| formula | case | method | remark | result |
|---|---|---|---|---|
| solute Ge at a Σ = 3 (110) twist boundary in BCC Mo | solute coverage of one atom per 0.84 nm² | RPBE | the same calculation in r2SCAN missed its lab check | segregation energy at the preferred site with respect to the substitutional position in bulk Mo (negative = exothermic) -0.17 eV |
| Mg at the coincidence interface of Mo(110) with N-terminated TiN(111) | substituting on the most compressed Mo site, one solute atom per 0.98 nm², matched at 14:13 surface cells, rotated by 0.8°, TiN strained by 0.2% and -2.7% | r²SCAN | not checked against measurements; an idealized interface, with no sites tried inside the TiN | E_seg vs. substitutional solute in bulk Mo (E_seg < 0: segregation favored) -0.88 eV |
| Zn at the coincidence-site interface formed by joining Mo(110) to Ru(0001) | most open Mo site, substitutional, solute density 1 per 1.05 nm², matching ratio 15:16 surface cells, θ = 24.7°, Ru strain of 3% and 0.9% | r²SCAN | not checked against measurements; an idealized interface, with no sites tried inside the Ru | E_seg vs. substitutional solute in bulk Mo (E_seg < 0: segregation favored) -0.39 eV |